First-principles data

amorphous In-Zn mixed oxide with a molar In-to-Zn ratio of 1:2, In atom (bonded to 5 O; 3.85 Å from the defect) at an O vacancy holding one H (charge +1; as H on metal; the missing O was bonded to 2 In and 1 Zn; nearest metals Zn at 1.8 Å, In at 2.0 Å, In at 2.3 Å, In at 3.2 Å and Zn at 3.5 Å) by DFT-r2SCAN (remark: such values missed their lab check, which had only other elements; a learned potential made the glass) → quadrupole coupling C_Q of ¹¹⁵In 162 MHz, field-gradient asymmetry η 0.65
gas-phase ligand exchange MoO2F2 + Al(N(CH3)2)3 → MoO2(N(CH3)2)F + Al(N(CH3)2)2F by r2SCAN-D4//ωB97X-D3(BJ) (remark: not checked against measurements) → reaction enthalpy at 298 K -87.3 kJ/mol